Calculated properties

| compound | symmetry | case | measured | theory | remark | result |
|---|---|---|---|---|---|---|
| hexagonal La2O2S | - | under biaxial strain of +1.6% in the (0001) plane | - | LAK | - | hole effective mass (harmonic mean over directions) 2.007 m_0; total energy per atom referenced to zero strain 5.116 meV/atom; mean in-plane stress σ_∥ (positive = tensile) 2.557 GPa |
| ZnGeN2 | No. 166 | - | - | PBEsol | - | hole effective mass (harmonic mean over directions) 0.619 m_0; Voigt–Reuss–Hill shear modulus 101.0 GPa; Hill-averaged Young's modulus 262.0 GPa; C11 443.9 GPa; C12 129.5 GPa |
| NaNCO | No. 160 | under biaxial strain of +1% in the (0001) plane | - | PBEsol | - | hole effective mass (harmonic mean over directions) 2.488 m_0; total energy per atom referenced to zero strain 0.141 meV/atom; mean in-plane stress σ_∥ (positive = tensile) 0.372 GPa |
| BeZn2S3 | No. 156 | under biaxial strain of +3% in the (10-10) plane | - | LDA | - | hole effective mass (harmonic mean over directions) 0.431 m_0; total energy per atom referenced to zero strain 14.87 meV/atom; mean in-plane stress σ_∥ (positive = tensile) 4.790 GPa |
| ordered Cs0.75K0.25H | No. 221 | - | - | LDA | - | hole effective mass (harmonic mean over directions) 0.494 m_0; Voigt–Reuss–Hill shear modulus 8.54 GPa; Hill-averaged Young's modulus 21.03 GPa; ω_max(Γ) of the simulation cell 596.5 cm-1; ν (Hill average) 0.232; longitudinal wave velocity of the polycrystalline aggregate 2.671 km s⁻¹ |
| Li2PdO2 | No. 71 | ε_[010] = -1.5%, uniaxial | - | PBE | doubtful | hole effective mass (harmonic mean over directions) 2.427 m_0 |
| ZB InP | - | under 4 GPa pressure | InP (F-43m) at ambient pressure: hole mass 0.6 m_e (298 K, density-of-states), shear modulus 34 GPa, C12 57.6 GPa (single crystal, 298 K); InP (zincblende, F-43m) at ambient pressure: Young's modulus 92 GPa (single crystal, 300 K, any direction within (111) plane, derived from measured elastic constants, ultrasound velocity), C11 101.1 GPa (300 K) | PBEsol | - | hole effective mass (harmonic mean over directions) 0.146 m_0; Voigt–Reuss–Hill shear modulus 31.70 GPa; Hill-averaged Young's modulus 84.59 GPa; C11 111.3 GPa; C12 71.87 GPa |
| InF3 | No. 167 | - | - | GLLB-SC | doubtful | hole effective mass (harmonic mean over directions) 2.838 m_0 |